Simulation summary

We ran MACE-MPA-0 (machine-learned potential) on CaPbSn2S4 (Imma, orthorhombic) and found that its enthalpy of formation is -0.85 eV per atom.

When Ge3Si2C (I-4m2, tetragonal) is calculated with DFT (r2SCAN), the enthalpy of formation is 0.38 eV per atom.

When Sc2MnGe2 (P4/mbm) is calculated with r2SCAN+rVV10 (remark: not the ground state; doubtful: it includes the strain energy of another functional's geometry), the enthalpy of formation is -0.78 eV per atom.

We ran DFT (PBEsol) on Hf3Ti3CuTe2 (P-62m, hexagonal) and found that its enthalpy of formation is -0.36 eV per atom.

When Hf2Te3Se5 (Pm, monoclinic) is calculated with r2SCAN-L, the enthalpy of formation is -0.72 eV per atom.

When Hg3CdSeSTe2 (Pm, monoclinic) is calculated with PET-OMat-S (machine-learned potential), the enthalpy of formation is -0.24 eV per atom.

When YInIr2O7 (Imma) is calculated with hybrid DFT (HSE06), the enthalpy of formation is -1.62 eV per atom.

We ran MACE-MPA-0 (machine-learned potential) on Sc4Tl3InSe8 (R-3m, rhombohedral) and found that its enthalpy of formation is -1.25 eV per atom.

We ran DFT (r2SCAN) on CuNbSe3 (R-3, rhombohedral) and found that its enthalpy of formation is -0.58 eV per atom.

We ran BEEF-vdW on FrSeO2F (P21/m) (remark: doubtful: it includes the strain energy of another functional's geometry) and found that its enthalpy of formation is -1.60 eV per atom.

When Hf2Nb2Ti3C7 (R-3m, rhombohedral) is calculated with WC (remark: doubtful: it includes the strain energy of another functional's geometry), the enthalpy of formation is -0.91 eV per atom.

We ran DFT (PBEsol) on BaSrLa2V2O8 (Amm2) and found that its enthalpy of formation is -2.93 eV per atom.

When MgHfZrAg (P4mm, tetragonal) is calculated with r2SCAN+SOC (remark: doubtful: it includes the strain energy of another functional's geometry), the enthalpy of formation is -0.11 eV per atom.

When MnCuGa (P6_3/mmc, hexagonal) is calculated with hybrid DFT (HSE06) (remark: doubtful: it includes the strain energy of another functional's geometry), the enthalpy of formation is -0.15 eV per atom.

We ran DFT (PBEsol) on SrGa6 (P4/mmm, tetragonal) and found that its enthalpy of formation is -0.27 eV per atom.

When MnFe2Co3 (P4/mmm, tetragonal) is calculated with DFT (r2SCAN), the enthalpy of formation is -0.25 eV per atom.